Simulation summary

## monoclinic NbS2Cl2 [C2/m, monoclinic], neutral Nb interstitial (Nb_i), relative to the pure elements, supercell of 30 atoms
DFT (LDA) results
remark: doubtful: it includes the strain energy of another functional's geometry
formation energy: 0.00 eV

## orthorhombic MgZnO2 [Ima2, orthorhombic], neutral O vacancy (VO) (next to 2 Mg and 2 Zn), relative to the pure elements, supercell of 32 atoms
DFT (LDA) results
remark: doubtful: it includes the strain energy of another functional's geometry
formation energy: 5.12 eV

## SrRuO3 [Cmcm], neutral Ru vacancy, 30-atom cell, from the pure elements
rSCAN results
remark: doubtful: it includes the strain energy of another functional's geometry
formation energy: 3.31 eV

## ScSn3 [P63/mmc], neutral Sc vacancy, 24-atom cell, Sc-rich
DFT-r2SCAN results
remark: doubtful: it includes the strain energy of another functional's geometry
formation energy: 1.28 eV

## rhombohedral Cu3TeS3Cl [R3m, rhombohedral], neutral Cl vacancy (VCl), relative to the pure elements, supercell of 32 atoms
DFT-PBEsol results
formation energy: 2.21 eV

## monoclinic Cd5Se2Te3 [Cm, monoclinic], neutral Se-on-Te antisite defect (SeTe) (site 2 of 3), relative to the pure elements, supercell of 30 atoms
DFT (LDA) results
remark: doubtful: it includes the strain energy of another functional's geometry
formation energy: -0.38 eV

## cubic aluminum antimonide [F-43m, cubic], neutral Sb-on-Al antisite defect (SbAl), Al-rich case, periodic cell with 32 atoms
PBE+D4 results
remark: doubtful: it includes the strain energy of another functional's geometry
formation energy: 2.01 eV

## GeSiN2O [Cm], neutral Ge vacancy, under -1.5% of biaxial strain in the (001) plane (on the ordered crystal's own axes), 35-atom cell, from the pure elements
PBEsol+D3(BJ) results
remark: doubtful: it includes the strain energy of another functional's geometry
formation energy: 9.61 eV

## monoclinic InGa3AlAs5 [Cm, monoclinic], neutral Ga interstitial (Ga_i), relative to the pure elements, supercell of 30 atoms
PBEsol+D3(BJ) results
remark: doubtful: it includes the strain energy of another functional's geometry
formation energy: 1.76 eV

## monoclinic YSc5N6 [P2/m, monoclinic], neutral Y-on-Sc antisite defect (YSc) (site 2 of 3), relative to the pure elements, supercell of 24 atoms
DFT-r2SCAN results
formation energy: 0.93 eV

## cubic Sc3AlN4 [Pm-3m, cubic], neutral N vacancy (VN) (next to 6 Sc), relative to the pure elements, supercell of 32 atoms
MACE-MPA-0+D3(BJ) (machine-learned potential) results
formation energy: 3.80 eV

## trigonal Al4PAs2Sb [P3m1, trigonal], neutral As vacancy (VAs) (site 1 of 2), relative to the pure elements, supercell of 32 atoms
TPSS results
remark: doubtful: it includes the strain energy of another functional's geometry
formation energy: 3.52 eV